DFT results

HSE run on In on Hf's site near the interface of amorphous HfO2 on amorphous InGaZn4O7, 2.6 Å into the amorphous HfO2 from interface 1, at a site bonded to 7 O (remark: one site in one model) finished: net spin moment (charge state 0) = 1 μB, length of the In atom's shortest bond, to O (charge state 0) = 2.125 Å, intrinsic atomic orbital (IAO) charge of the In atom (charge state 0) = 1.19 e, largest Hirshfeld spin of one atom, on O (charge state 0) = 0.78 μB
HSE run on As vacancy in the interfacial region between HfO2 and the In-terminated InAs(001) substrate, site 8.1 Å inside InAs from interface 1, where the upper (001) face of InAs, terminated by cations, meets HfO2, with 4 In nearest neighbours (remark: one site in one model) finished: net spin moment (charge state +1) = 0.00 μB, shortest distance across the vacancy, In-In (charge state +1) = 3.14 Å
HSE run on a Si vacancy near the interface of SiO2 on Si0.75Ge0.25(110) strained to Si, 0.8 Å into the Si0.75Ge0.25 from interface 2, at a site bonded to 1 O + 3 Si (remark: one site in one model; its rebonding leaves an atom further out short of a bond) finished: net spin moment (charge state +1) = 1 μB, shortest distance across the vacancy, O-Si (charge state +1) = 1.65 Å, largest Hirshfeld spin of one atom, on Si (charge state +1) = 0.51 μB
HSE run on interstitial O near the interface of amorphous HfO2 on amorphous In2O3, 3.0 Å into the amorphous HfO2 from interface 2, bonded to 3 Hf + 1 O at charge 0, bonded to 3 Hf at charge -2 (remark: one site in one model) finished: net spin moment (charge state 0) = 0.00 μB, length of the O atom's shortest bond, to O (charge state 0) = 1.441 Å, intrinsic atomic orbital (IAO) charge of the O atom (charge state 0) = -0.44 e
HSE run on an N vacancy near the interface of Si3N4 on the polar faces of GaN, 1.8 Å into the amorphous Si3N4 from interface 2, the N face, (000-1), of GaN against Si3N4, at a site bonded to 3 Si (remark: one site in one model) finished: net spin moment (charge state +3) = 0.00 μB, shortest distance across the vacancy, Si-Si (charge state +3) = 4.62 Å
HSE run on regular O atom (as a self-trapping site) near the interface of amorphous HfO2 on amorphous SiO2, interface 2, depth 4.6 Å into a-HfO2, 2 hafnium neighbors (remark: one site in one model; the defect moves or rebonds away from this site) finished: net spin moment (charge state +2) = 0.00 μB
HSE run on Sc adatom on free-standing monolayer 2H-MoTe2 (remark: the same atoms are lower as another defect; such sites, shapes and spins missed their lab check) finished: net spin moment (charge +2) = 1 μB, distance from the Sc atom to its nearest neighbour, Te (charge +2) = 2.80 Å, height of the Sc atom above the sheet's outer atomic plane (charge +2) = 1.83 Å, Bader charge of the Sc atom (charge +2) = 1.39 e, net spin moment (charge +1) = 2 μB, distance from the Sc atom to its nearest neighbour, Te (charge +1) = 2.81 Å
HSE run on Ga dangling bond with three N back-bonds plus an added O atom near the interface between Al2O3 and Al0.25Ga0.75N(0001), 0.8 Å deep in Al0.25Ga0.75N, interface 1, Ga-face (0001) Al0.25Ga0.75N/Al2O3 (remark: one site in one model; the passivant also bonds to other atoms) finished: net spin moment (charge state -1) = 0.00 μB, length of the O atom's shortest bond, to Ga (charge state -1) = 1.831 Å, intrinsic atomic orbital (IAO) charge of the O atom (charge state -1) = -0.85 e